DyMoC2 in Pnma; anisotropic Eliashberg theory in r²SCAN; superconducting transition temperature from anisotropic Eliashberg theory in r2SCAN, including any correction for spin-orbit coupling 2.7 K
Ti2ScN2 in Immm; anisotropic Eliashberg theory in r²SCAN; superconducting transition temperature from anisotropic Eliashberg theory in r2SCAN, including any correction for spin-orbit coupling 5.1 K
Nb3B2 in P4/mbm; anisotropic Eliashberg theory in r²SCAN; superconducting transition temperature from anisotropic Eliashberg theory in r2SCAN, including any correction for spin-orbit coupling 0.0 K
Ag5Sc in C2/m, spin-orbit: if heavy; anisotropic Eliashberg theory in r²SCAN; superconducting transition temperature from anisotropic Eliashberg theory in r2SCAN, including any correction for spin-orbit coupling 0.0 K
Rh6Ho2B in Fm-3m; anisotropic Eliashberg theory in r²SCAN; superconducting transition temperature from anisotropic Eliashberg theory in r2SCAN, including any correction for spin-orbit coupling 0.0 K
MoNi5Cu2 in I4/mmm, spin-orbit: if heavy; anisotropic Eliashberg theory in r²SCAN; superconducting transition temperature from anisotropic Eliashberg theory in r2SCAN, including any correction for spin-orbit coupling 0.0 K
CoNiSi4 in P4/mmm; anisotropic Eliashberg theory in r²SCAN; superconducting transition temperature from anisotropic Eliashberg theory in r2SCAN, including any correction for spin-orbit coupling 0.0 K
heazlewoodite (trinickel disulfide); anisotropic Eliashberg theory in r²SCAN; superconducting transition temperature from anisotropic Eliashberg theory in r2SCAN, including any correction for spin-orbit coupling 0.0 K
Co3NiSi8 in Pm-3m; anisotropic Eliashberg theory in r²SCAN; superconducting transition temperature from anisotropic Eliashberg theory in r2SCAN, including any correction for spin-orbit coupling 0.0 K
Zr3Sc2N4 in C2/m, spin-orbit: if heavy; anisotropic Eliashberg theory in r²SCAN; superconducting transition temperature from anisotropic Eliashberg theory in r2SCAN, including any correction for spin-orbit coupling 0.8 K
Sc5Co2 in C2/c; anisotropic Eliashberg theory in r²SCAN; superconducting transition temperature from anisotropic Eliashberg theory in r2SCAN, including any correction for spin-orbit coupling 5.0 K
LaRhGa4 in Pmma, spin-orbit: if heavy; anisotropic Eliashberg theory in r²SCAN; superconducting transition temperature from anisotropic Eliashberg theory in r2SCAN, including any correction for spin-orbit coupling 0.5 K
La3As2Cl in Immm; anisotropic Eliashberg theory in r²SCAN; superconducting transition temperature from anisotropic Eliashberg theory in r2SCAN, including any correction for spin-orbit coupling 0.0 K
NiTi2Zr in Cmcm, spin-orbit: if heavy; anisotropic Eliashberg theory in r²SCAN; superconducting transition temperature from anisotropic Eliashberg theory in r2SCAN, including any correction for spin-orbit coupling 6.6 K
ZrSc2N2 in Immm; anisotropic Eliashberg theory in r²SCAN; superconducting transition temperature from anisotropic Eliashberg theory in r2SCAN, including any correction for spin-orbit coupling 0.9 K
CuMg2 in Fddd; anisotropic Eliashberg theory in r²SCAN; superconducting transition temperature from anisotropic Eliashberg theory in r2SCAN, including any correction for spin-orbit coupling 0.0 K